First-principles data

nitrided 4H-SiC/SiO2 stack with (0001) and (000-1) interfaces, C atom (bonded to 4 Si at 1.87 to 1.91 Å; 4.9 Å from the defect's centre; 3.8 Å into the 4H-SiC from the interface at the Si face (0001) of 4H-SiC) at interstitial H (charge -1; 7.1 Å into the 4H-SiC from the interface at the C face (000-1) of 4H-SiC) in a stack | HSE06 (remark: one small model of the interface) | ground-state C partial charge from intrinsic atomic orbitals -1.06 e